DFT results

| formula | space group | case | theory | remark | result |
|---|---|---|---|---|---|
| CdPbAs2 | I-42d | - | r²SCAN | - | a 6.219 Å; cell parameter along the c axis 12.40 Å |
| BaY2S3 | C2/m | - | PBEsol | - | DOS within ~0.4 eV of E_F 0.367 states/eV per atom |
| In2Ga3P3Sb2 | Cm | neutral antimony antisite on the gallium site (Sb_Ga) (next to 4 P), 30-atom cell, chemical potentials of the pure elements | mBEEF | doubtful: it includes the strain energy of another functional's geometry | defect formation energy 1.7 eV |
| MgZrSb2 | P-3m1 | Cu substituting for Mg, 1 in 9 | r2SCAN+SOC | - | substitution energy 1.4 eV |
| Cs2NiBr5 | I4mm | - | r²SCAN | - | E_form -1.4 eV atom⁻¹ |
| Hf4AlC2Se (11-20) | P-6m2 | 6.6 Å thick | LDA | - | work function Φ 3.4 eV |
| Ga8Al4As2BiSb9 | P3m1 | middle one of the dopant pairs | HSE06 | doubtful: it includes the strain energy of another functional's geometry | pair association energy (negative favors association) -0.062 eV |
| Ti2ZnSb3 | P-4m2 | neutral zinc antisite on the antimony site (Zn_Sb) (5-fold site), 24-atom cell, chemical potentials of the pure elements | r2SCAN+SOC | doubtful: it includes the strain energy of another functional's geometry | defect formation energy 1.6 eV |
| NaAgTl2F6 | R3 | Cl substituting for F (2-fold site), 1 in 18 | PBEsol | - | substitution energy 1.4 eV |
| ZrNi2Si2 | I4/mmm | substitutional titanium impurity at the zirconium site (Ti_Zr), 1 out of 5 | AM05 | doubtful: it includes the strain energy of another functional's geometry | substitution energy 1.1 eV |
| CdCo2F6 | P-31m | (11-20) surface, 10.3 Å film | HSE06 | - | VBM depth below vacuum 7.8 eV |
| La2Cu3Ge | Fmmm | neutral Cu vacancy (site 2 of 2), 36-atom cell | r²SCAN | - | average outward displacement of the defect's nearest neighbors 0.082 Å; largest host-atom relaxation distance 0.144 Å |
| Cu3Au-type CrPt3 (311) | - | 3.5 Å thick | r²SCAN | - | work function Φ 4.9 eV |
| matlockite-type BaFCl (100) | P4/nmm | 4.4 Å thick | PBEsol | - | CBM depth below vacuum 1.6 eV |
| Zr3TiN4 | Cmmm | neutral H interstitial, 32-atom cell, from the pure elements | HSE06 | doubtful: it includes the strain energy of another functional's geometry | defect formation energy 1.4 eV |
| epsilon-FeSi | P213 | Ni substituting for Fe, 1 in 16 | r²SCAN | doubtful: the moment doesn't fit the electron count, so bands are partly filled on this k-mesh | calculated HOMO-LUMO gap 0.000 eV |